First-principles data

| Compound | Symmetry | System | Functional | Result |
|---|---|---|---|---|
| ordered W0.5Mo0.5Si2(100) slab | C2/m, No. 12 | 11.7 Å thick film | AM05 | N(E) within ~0.2 eV of E_F 0.401 states/eV per atom |
| LiLaVO4(100) slab | P4/nmm, No. 129 | 3.8 Å thick film | r²SCAN | N(E) within ~0.2 eV of E_F 0.244 states/eV per atom; largest atomic spin magnetic moment 0.744 μ_B |
| tetragonal rutile vanadium dioxide(001) slab | - | 7.1 Å thick film | GGA-PBE | N(E) within ~0.2 eV of E_F 0.449 states/eV per atom; spin polarization P close to the Fermi level 95.06 %; largest atomic spin magnetic moment 0.782 μ_B |
| ZrSnSe2Te2 | Pm, No. 6 | 2D form, 2L | r²SCAN | N(E) within ~0.2 eV of E_F 0.243 states/eV per atom |